Compound, Case, Functional, Remark, Result
"Mo(110), with half a layer of O in threefold hollows (2×1)", "C atom (in C6H6, which has no bond to the surface; bonded to H and 2 C; one of 6 alike) of reacted Mo(C6H6)2 (split into C6H6Mo (on Mo and O) and C6H6 (with no bond to the surface)), coverage 0.89 per nm²", PBEsol ΔSCF on r2SCAN+rVV10 geometries, "its lab check passed, but had no case like this; other products may be lower; a charge-transfer final state, so the main line may lie higher", "core-level C 1s binding energy (from the Fermi level, calibrated to one measured line) 284.43 eV"
amorphous InGaZnO4, "Zn atom (bonded to 4 O; 2.76 Å from the defect) at interstitial H (charge -1; as a hydroxyl; nearest metals Zn at 2.4 Å, In at 2.6 Å, In at 2.6 Å, Zn at 2.8 Å and In at 3.2 Å)", HSE06 on r2SCAN geometries, "such values missed their lab check; a learned potential made the glass; it may ionize in a larger cell; metals trap two of the electrons, and in HSE06 such forms are almost never as stable as charge +1; includes a lasting rearrangement of the glass", quadrupole coupling C_Q of ⁶⁷Zn 31.2 MHz
Te(iPr)2 adsorbed on bare Cu(111), associative (non-dissociative) adsorption at 0.67 nm⁻², r2SCAN+rVV10, -, deformation energy of the surface 0.04 eV; deformation energy of the adsorbate 0.12 eV; interaction energy of the deformed adsorbate and surface -1.92 eV; nonlocal dispersion term of the adsorption energy -0.68 eV
Si-terminated Mo3Si(110) with one Mo atom 4.1 Å below the surface replaced by As, -, BEEF-vdW on rescaled rev-vdW-DF2 geometries, the same calculation in rev-vdW-DF2 missed its lab check on pure metals, "substitution energy (As taken from gaseous AsH3 minus 3/2 H2, Mo returned to solid Mo) 1.11 eV"
"β-Si3N4(0001) with 6.0 F and 6.0 NH per nm², after replacing 1.3 N per nm² by 3 F each", 1.50 nm² cell, rev-vdW-DF2//r2SCAN+rVV10, "a rebuilt layer, which a real surface needn't reach", shift of the vacuum level from the unmodified surface (against the potential deep in the slab) 0.40 eV
gaseous CFCl, name: chlorofluoromethylene, ωB97X-D3(BJ), -, C-F distance 1.298 Å; C-Cl distance 1.734 Å; Cl-C-F angle 107 degrees
InN (indium mononitride), In-site P (PIn), DFT-HSE06, -, "distance from the P atom to its nearest neighbour, N (charge +2) 1.71 Å; displacement of the P atom from the lattice site (charge +2) 0.00 Å"
amorphous indium gallium zinc oxide with an atomic ratio of In:Ga:Zn = 1:1:4, "interstitial H (charge 0; as H on metal; nearest metals Zn at 1.7 Å, In at 2.0 Å, Zn at 2.7 Å, In at 2.8 Å and Zn at 3.2 Å)", HSE06 on r2SCAN geometries, not checked against measurements; a learned potential made the glass; the structure isn't a minimum in HSE06; this form is never the stable one in HSE06, "standard deviation of the whole ESR pattern from In, Ga and H hyperfine splittings 39.9 mT; standard deviation of the whole ESR pattern from In, Ga and H hyperfine splittings (without the nucleus that adds most) 12.8 mT; participation ratio of the spin (as a share of a cell of about 160 atoms) 0.057"
bare NiAl (110) substrate, "reacted GeH4 (split into GeH3 (on Ni) and H (on Ni)), surface coverage 1.08 nm⁻²", r2SCAN on r2SCAN+rVV10 geometries, other products may be lower, work function with the adsorbate 4.57 eV
electron-induced loss of a singly charged fluorine cation from gas-phase TeOF4 leaving neutral TeOF3 and 2 free electrons, -, PBE0-D3(BJ)//ωB97X-D3(BJ), not checked against measurements, thermochemical threshold energy at 0 K 20.38 eV
amorphous In-Ga oxide (In:Ga = 1:2), "O atom (bonded to 2 In and 2 Ga; 3.70 Å from the defect) at interstitial H (charge -1; as a hydroxyl; nearest metals Ga at 2.5 Å, In at 2.6 Å, Ga at 2.7 Å, In at 2.7 Å and In at 3.5 Å)", DFT-r2SCAN, "such values missed their lab check; a learned potential made the glass; metals trap two of the electrons, and in HSE06 such forms are almost never as stable as charge +1; includes a lasting rearrangement of the glass", quadrupole coupling C_Q of ¹⁷O 3.01 MHz; field-gradient asymmetry η 0.47
wz-Ga0.75Sc0.25N with a cation-site In concentration of 2.08%, "fully relaxed Ga35Sc12InN48 supercell, one special quasi-random structure", DFT (LDA), not checked against measurements, lattice constant a 3.244 Å; lattice constant c 5.163 Å
amorphous In-Zn mixed oxide with a molar In-to-Zn ratio of 1:2, "O atom (bonded to 1 In and 2 Zn; 3.61 Å from the defect) at interstitial H (charge -1; as H on metal; nearest metals Zn at 1.6 Å, In at 2.0 Å, Zn at 2.3 Å, Zn at 2.8 Å and In at 3.3 Å)", LAK on r2SCAN geometries, such values missed their lab check; a learned potential made the glass; usually not the lowest form at this charge, quadrupole coupling C_Q of ¹⁷O 4.76 MHz
"silanol-terminated SiO2(101) in the α-cristobalite structure, αOH = 4.9 OH/nm² (single silanols only)", "reaction O-Zr(NEtMe)3* + NH3 → O-Zr(NH2)(NEtMe)2* + HNEtMe (co-reactant's ligand exchange; following O-H* + Zr(NEtMe)4 → O-Zr(NEtMe)3* + HNEtMe; the grafted Zr is bonded to one O and one OH of the surface), 1.63 nm² simulation cell", transition-state theory on rev-vdW-DF2//r2SCAN+rVV10, r2SCAN+rVV10 missed its lab check on barriers; a lower path may exist; the products lie above the transition state, "log10 of the rate of crossing the barrier in s⁻¹ (from the gas at 1 Torr, per free site, 100 °C) 3.7; log10 of the rate of crossing the barrier in s⁻¹ (from the gas at 1 Torr, per free site, 200 °C) 3.3; log10 of the rate of crossing the barrier in s⁻¹ (from the gas at 1 Torr, per free site, 300 °C) 3.0; log10 of the rate of crossing the barrier in s⁻¹ (from the gas at 1 Torr, per free site, 400 °C) 2.9; log10 of the rate constant of crossing the barrier in s⁻¹ (from the adsorbed state, 100 °C) 4.6; log10 of the rate constant of crossing the barrier in s⁻¹ (from the adsorbed state, 200 °C) 6.2"
cleavage of the Ge-H bond in GeH(GeH3)(OH)-H (Ge cluster model) by aqueous OH⁻, "explicit solvation by 3 further H2O, 1 mol dm⁻³ etchant, by an associative mechanism", LC-ωPBE-D3(BJ)/SMD//B3LYP-D4, this method missed its lab check; the change with temperature is unreliable; ωB97M-V's barriers for Ge and SiGe are far above those from measured etch rates, "log10 of the Eyring rate per bond in s⁻¹ (80 °C, 1 mol/L of etchant) -5.9"
Si(110) covered with hydrogen except at the reacting site, "gain peak (mostly the Si-H stretch of SiH bonded to three Si) in the infrared difference spectrum (after less before, reacting groups only, field normal to the surface, 20 cm-1 line width) of the step PH3(g) → PH2* + H* (at two bonded surface atoms (bare Si and bare Si)), slab model with a cell area of 1.3 nm²", r2SCAN+rVV10, "not checked against measurements; this method's intensities are noisy on Si and Ge, and weak ones by twofold or more; the product may have lower forms", "infrared intensity gained (per cell, as that of one line of the same height) 13 km/mol"
two-atom system of uncharged Co and Ir in free space, "spin-polarized (unrestricted), lowest state found", scalar-relativistic r2SCAN, -, expectation value of S² (0.35 Å apart) 0.00; expectation value of S² (0.4 Å apart) 0.00; expectation value of S² (0.45 Å apart) 0.00; expectation value of S² (0.5 Å apart) 2.01; expectation value of S² (0.6 Å apart) 2.76; expectation value of S² (0.7 Å apart) 2.12
beta-gallium sesquioxide, "H–O complex (H(i)–O(i)), charge -1, atom: O with 1 H at 0.99 Å, 3 Ga at 1.90 to 2.14 Å and 4 O at 2.29 to 2.39 Å, part of the defect", PBEsol ΔSCF on r2SCAN geometries, such values missed their lab check, core-level O 1s binding-energy shift (relative to the mean over O's sites in the perfect crystal) -0.83 eV
AlN (aluminium nitride), "N-site As (AsN), charge +3, spin 1/2, about C1 symmetry, nucleus: Al with 3 N at 1.82 to 1.85 Å and 1 As at 2.51 Å, 2.51 Å from the atom with the most spin", DFT-HSE06, the isotropic part lacks core polarization, isotropic ²⁷Al hyperfine coupling a -3.50 MHz; axial ²⁷Al hyperfine coupling b (A∥ = a + 2b) 6.41 MHz
"free-standing HfO2 slab (parent phase: polar orthorhombic Pca21, orientation: (001), cation layers: 6)", "polarization along c, 1 OH⁻ adsorbed on the positive surface and 1 H⁺ on the negative surface per 26 Å² cell", PBEsol on r2SCAN+rVV10 geometries, not checked against measurements, "surface energy (mean of both faces, relative to the crystal and free H2O at 0 K) 1.26 J/m2; energy relative to the bulk monoclinic (P21/c) phase and free H2O at 0 K 404.6 meV per cation; energy of the crystal that it was cut from relative to the bulk monoclinic (P21/c) phase 60.0 meV per cation"
"clean (010)-oriented NiSi surface (Pnma convention, b shorter than a and c)", "C atom (bonded to O and Co, and to Ni of the surface) of intact adsorbed Co(CO)3(NO), surface coverage 0.89 nm⁻²", r2SCAN ΔSCF on r2SCAN+rVV10 geometries, "not checked against measurements; the thin slab distorts; the surface is metastable, as it has a lower form; partly dissociated, with a bond stretched by over 18%; a bond of the surface opens", "core-level C 1s binding-energy shift (relative to C bonded to O and Co in gaseous Co(CO)3(NO), after adding the adsorbate-free surface's work function) -3.25 eV; initial-state part of the C 1s shift (relative to C bonded to O and Co in gaseous Co(CO)3(NO), after adding the adsorbate-free surface's work function) -0.08 eV; final-state (screening) part of the C 1s shift (relative to C bonded to O and Co in gaseous Co(CO)3(NO), after adding the adsorbate-free surface's work function) -3.17 eV"
Ti_6 on bare β-Mo2N-type tetragonal W2N(001), before reaction with the surface, RPBE, "the same calculation in r2SCAN+rVV10 missed its lab check; a larger cell may hold a lower, longer shape; rests on an intact structure that is metastable against reacting with the surface; the surface is metastable, as it has a lower form", energy of the heaped or upright form less the flat-lying form 1.17 eV
gaseous SiCl2BrI, name: bromodichloroiodosilane, binary-encounter-Bethe (BEB) theory on Hartree-Fock orbitals with an ωB97M-V threshold, not checked against measurements, total electron-impact ionization cross section at 100 eV 16.1 Å²; total electron-impact ionization cross section at 200 eV 12.1 Å²; total electron-impact ionization cross section at 500 eV 6.79 Å²; total electron-impact ionization cross section at 1000 eV 4.04 Å²
two-atom system of uncharged Cl and Rb in free space, "spin-polarized (unrestricted), lowest state found", scalar-relativistic MP2, unlike r2SCAN's, net number of unpaired spins (1.1 Å apart) 0.00